Computed values

At the HSE06-D3(BJ)//r2SCAN+rVV10 level, the etch step (*Si)3SiH + CF3(g) → (*Si)3Si• + CHF3(g) (CF3• taking H) on Si(111) surface with each topmost Si atom bonded to one H atom (simulation box with 1.15 nm² in-plane area) (remark: this method missed its lab check on barriers; no saddle was found; semilocal DFT tends to lower or remove radicals' barriers; the barrier from the intact adsorbed state is unknown) shows a max(E_later − E_earlier) over all pairs of states on the reaction pathway, desorption included of 0.15 eV.

At the r²SCAN level, a Si vacancy with added 3 H near the interface of SiO2 on Si(001) (model 3) (distance from interface 1 into the Si: 3.4 Å) (remark: one site in one model; a nearby site is lower; a lower state of another sort isn't counted; includes a wider rearrangement of the stack; not checked against measurements) shows a binding energy (positive if bound) relative to 3 separate atoms of interstitial H 8.3 Å into the Si (Fermi level at the VBM of Si) of 5.15 eV and a binding energy (positive if bound) relative to 3 separate atoms of interstitial H 8.3 Å into the Si (Fermi level at mid-gap of Si) of 6.29 eV.

According to r2SCAN+rVV10//rev-vdW-DF2, Rh(acac)(CO)2 adsorbed on Rh(111) precovered with 10.2 Si per nm² (1.57 nm² cell, acac: acetylacetonate) (remark: the same calculation in rev-vdW-DF2 missed its lab check on clean surfaces; the slab's lower magnetic state isn't used) has an adsorption energy ΔE_ads (exothermic negative) of -3.69 eV.

At the r²SCAN level, Ru(Zn) in ZnSe (remark: the spin is unsure) shows a number of singly occupied orbitals in the +2 charge state of 0.0, a number of singly occupied orbitals in the +1 charge state of 1, a number of singly occupied orbitals in the -1 charge state of 3, an on-site magnetic moment of Ru in the +1 charge state, integrated over the PAW sphere of 0.73 μB and an on-site magnetic moment of Ru in the -1 charge state, integrated over the PAW sphere of 2.26 μB.

According to r2SCAN on HSE06 geometries, the (O(C)–V(Si)) defect complex in 3C-SiC (space group F-43m) (3C polytype, charge +1, spin 3/2, about C3v symmetry, nucleus: C with 4 Si at 1.88 to 1.89 Å, 2.92 Å from the atom with the most spin, mean of 6 alike) (remark: a state with opposed spins is lower; not HSE06's ground state; in a test radical the isotropic part was over 25% off the all-electron value) has a ¹³C isotropic hyperfine parameter a_iso of 6.82 MHz and a b(¹³C) (where A∥ = a + 2b) of 1.69 MHz.

According to r²SCAN, Ta_ad on Al-terminated D0_22-Al3Ta(101) (most stable termination, unreconstructed) (remark: this method missed its lab check on pure metals' adatoms; its lowest form is Ta on Al's site plus Al adatom; a lower path may exist; this ideal face wouldn't be stable in equilibrium) has a migration barrier parallel to [010] of 1.59 eV, a total activation energy of diffusion (E_form + E_mig) in the [010] direction, stoichiometric crystal at 300 °C of 1.77 eV, a height of the saddle point above the unreconstructed defect for motion along [010] of 0.64 eV, an energy barrier to migration at right angles to [010] of 2.42 eV, a diffusion activation energy Q = E_f + E_m across [010], stoichiometric crystal at 300 °C of 2.60 eV and an E‡ for migration at right angles to [010], relative to the unreconstructed defect configuration of 1.47 eV.

According to LDA on r2SCAN+rVV10 geometries, a free-standing (110) film of 6 cation layers cut from tetragonal (P42/nmc) Hf0.5Zr0.5O2 (indexed on a 3.6 × 3.6 × 5.2 Å cell, Hf and Zr in alternate planes, with 2 × (O replaced by 2 F) on each face per 26 Å² cell) (remark: not checked against measurements; it may have no barrier to the lower form; only metastable) has a surface energy per unit area (mean of both faces, relative to the crystal and free HF and H2O at 0 K) of -1.41 J m-2, an E_rel w.r.t. bulk monoclinic P21/c, HF(g) and H2O(g) at 0 K of -299.3 meV per cation, a ΔE_rxn per O exchanged for 2 F (clean-slab reference, HF consumed, H2O formed, negative if favored) of -2.943 eV and an abs(E_vac(top face) − E_vac(bottom face)) of 0.00 eV.

According to DD-PBE0 on HSE06 geometries, As(N) in GaN (charge +1, spin 1/2, about C1 symmetry, nucleus: Ga with 3 N at 1.90 to 1.91 Å and 1 As at 2.36 Å, 2.36 Å from the atom with the most spin) (remark: the isotropic part lacks core polarization) has a Fermi contact term for ⁶⁹Ga of -97.0 MHz and a dipolar hyperfine coupling T(⁶⁹Ga) (A∥ = A_iso + 2T) of 33.3 MHz.

According to optB88-vdW//rev-vdW-DF2, SiIN(C(CH3)(NCH3))(CH3) adsorbed on Si-terminated IrSi(011) (axes b < a < c) (remark: the same calculation in rev-vdW-DF2 missed its lab check) has a formation energy with gas-phase CH4, NH3, SiH4, HI and H2 molecules as reference of -0.03 eV.

According to ωB97M-V//r2SCAN+rVV10, the etch reaction NiCl2(s) + PEt3(g) → NiCl2(PEt3)(g) of bulk solid phase of NiCl2 (space group R-3m) (remark: only r2SCAN+rVV10 has a lab check's verdict; a structure isn't fully relaxed; another spin state is close in energy) has an overall reaction energy, normalised to the number of atoms removed of 1.17 eV.

According to r²SCAN, SnO2 (P42/mnm) with Zr on 3.12% of the Sn sites (8.6×10²⁰ cm⁻³) (periodic array of neutral dopants, at the undoped r2SCAN lattice, no spin-orbit coupling) (remark: not checked against measurements) has an avg. energy of the Zr d level in the CB (vs. VBM) of 4.46 eV, a lower edge of the resonant Zr d level in the CB with respect to the VBM of 4.31 eV, an E_max(Zr d level in CB) − E_v of 4.90 eV, a degree of filling of the Zr d-derived band lying in the conduction band of 0.0 % and a percentage zirconium character of the resonant Zr d level in the conduction band of 53 %.

At the HSE06 on r2SCAN+rVV10 geometries level, gallium-doped zinc blende Al0.67Sc0.33N, 33.3 at.% on the cation sublattice (stress-free, Sc16Al16Ga16N48 SQS supercell, one configuration) (remark: this method missed its lab check) shows a calculated band-gap energy (counting any defect levels) of 4.11 eV.